Simulation summary

Within HSE06, Ti on Si's site in 4H-SiC [P63mc] (4H polytype, charge -1, spin 1/2, on the quasi-cubic site of Si, about C1 symmetry) (remark: not fully relaxed; sensitive to the k-mesh) is found to have a total spin population on the C atoms of 0.07 electrons, a total spin population on the Si atoms of 0.11 electrons and a total spin population on the Ti atoms of 0.82 electrons.
Within r2SCAN on HSE06 geometries, a magnesium substitutional in C [Fd3̄m, No. 227] (+1 charge state, S = 3/2, nearly tetrahedral (Td) symmetry) is found to have a total spin population on the C atoms of 2.82 electrons and a total spin population on the Mg atoms of 0.18 electrons.